DFT results

| Compound | Space group | Functional | V/N [Å³/atom] |
|---|---|---|---|
| K2AgMnF6 | Fm-3m | PBEsol | 15.3 |